DFT results

formula  space group  case  theory  remark  result
Hf3O8Ti  P-43m  nitrogen incorporated on the oxygen sublattice (3-fold site), site fraction 1/16  TM  -  net spin moment of the cell 1 μB; largest spin moment on one atom 0.491 μB
Ba3ClInSe4  I4/mcm  neutral barium-site vacancy (9-fold site), supercell of 36 atoms  r2SCAN  doubtful: the moment doesn't fit the electron count, so bands are partly filled on this k-mesh  net spin moment of the cell 1.257 μB; largest spin moment on one atom 0.123 μB
CuInW2O8  P2  neutral W interstitial, 24-atom cell  WC  -  net spin moment of the cell 1.982 μB; largest spin moment on one atom 1.160 μB
Cu2O4Sc  C2/c  magnesium incorporated on the scandium sublattice, site fraction 1/4  HSE06  -  net spin moment of the cell 3 μB; largest spin moment on one atom 0.691 μB
In3AlP3As  Cm  neutral As vacancy (site 2 of 2), 32-atom cell  HSE12  doubtful  net spin moment of the cell 0.500 μB; largest spin moment on one atom 0.054 μB
bismuth vanadate  Pnna  molybdenum incorporated on the vanadium sublattice, site fraction 1/8  r2SCAN+D3(BJ)  -  net spin moment of the cell 1 μB; largest spin moment on one atom 0.353 μB
B1 aluminum nitride  -  silver incorporated on the aluminum sublattice, site fraction 1/27  GAM  doubtful: the moment doesn't fit the electron count, so bands are partly filled on this k-mesh  net spin moment of the cell 1.552 μB; largest spin moment on one atom 0.394 μB
reidite (ZrSiO4)  I41/a  Ir substituting for Si, 12.5% Ir  N12  -  net spin moment of the cell 0.999 μB; largest spin moment on one atom 0.589 μB
L10 IrV  P4/mmm  nickel incorporated on the vanadium sublattice, site fraction 1/16  PBEsol  doubtful  net spin moment of the cell 1.845 μB
Al2In3P4Sb  Cm  neutral indium-site vacancy (site 3 of 3), supercell of 30 atoms  optB86b-vdW  doubtful  net spin moment of the cell 1.001 μB
Fe3Nb3O11S  P1  two solute atoms far from each other  PBEsol+U  not the ground state  net spin moment of the cell 30 μB; largest spin moment on one atom 4.388 μB
NiS6Ta2  -  neutral sulfur-site vacancy (next to 1 Ni) in a sheet, supercell of 27 atoms  AM05  doubtful  net spin moment of the cell 0.673 μB
La3NiAlS7  P63  As substituting for S (site 3 of 3), 1 in 28  r2SCAN+rVV10  not the ground state  net spin moment of the cell 7 μB; largest spin moment on one atom 1.418 μB
cubic BaFeO3  Pm-3m  Cs substituting for Ba, 1 in 8  r2SCAN  -  net spin moment of the cell 31 μB; largest spin moment on one atom 3.323 μB
K3NaP2O6F2  P-3m1  neutral F vacancy, 42-atom cell  r2SCAN  -  net spin moment of the cell 1 μB; largest spin moment on one atom 0.104 μB
AlCr2O6Sc  R3  neutral scandium-site vacancy, supercell of 40 atoms  PBEsol  -  net spin moment of the cell 21 μB; largest spin moment on one atom 2.496 μB